First-principles data

formula & symmetry & system & method & remark & result \\
\hline
monoclinic Ba$_{16}$GeO$_{17}$ & P2$_1$/m & - & r²SCAN+rVV10 & - & formation energy -2.8 eV/atom \\
Te4S & C2 & - & r²SCAN+rVV10 & - & volume 32 Å³/atom \\
tetragonal WRe (102) & P4/nmm & - & r2SCAN meta-GGA & - & work function 5.0 eV \\
MoAl2 & P6222 & (11-20) surface & r2SCAN meta-GGA & perhaps lowered by a distortion & surface energy 1.7 J/m2 \\
rhombohedral MgNi$_3$O$_7$ & R$\bar{3}$ & temperature: 300 & r2SCAN meta-GGA & - & lattice thermal conductivity along c at 300 K by the Boltzmann equation in r2SCAN 6.70 W/(m K) \\
Cs3Cu5O4 & P21 & - & r²SCAN+U & - & bulk modulus 21 GPa \\
cubic TiW (100) & Fd$\bar{3}$m & - & DFT (PBEsol) & - & surface energy 2.7 J/m2 \\
rhombohedral ZnBeTeSe & R3m & - & HSE06 hybrid DFT & - & theoretical least direct gap 2.47 eV \\
tetragonal Mg$_3$TiO$_3$N & P4/mmm & - & r²SCAN, from the optical spectrum & - & plasma energy of the free electrons 3.32 eV \\
InGa3 & Cmcm & - & r²SCAN+rVV10 & - & plasma frequency along a 7.15 eV; plasma frequency along b 6.72 eV; plasma frequency along c 7.32 eV; highest plasma frequency of any direction 7.32 eV \\
Hf2InC MAX phase & P63/mmc & spin-orbit: if heavy & Ziman's formula (on r²SCAN's electron-phonon coupling, with PBEsol's spin-orbit correction) & - & rise of the phonon-limited resistivity with temperature at 300 K in r2SCAN, with any correction for spin-orbit coupling 0.385 % per K \\
tetragonal Cu$_2$BeSiSe$_4$ & I$\bar{4}$ & - & DFT (PBEsol) & - & shear modulus 37 GPa; Young's modulus 96 GPa \\